## amorphous InGaZnO$_{4}$, Zn atom (bonded to 4 O; 3.71 Å from the defect) at interstitial H (charge -1; as a hydroxyl; nearest metals Ga at 2.2 Å, Zn at 2.3 Å, Ga at 2.7 Å, Ga at 2.7 Å and In at 3.0 Å)
HSE06 on r2SCAN geometries results
remark: such values missed their lab check; a learned potential made the glass; metals trap two of the electrons, and in HSE06 such forms are almost never as stable as charge +1
⁶⁷Zn NMR quadrupolar coupling parameter C_Q: -26.6 MHz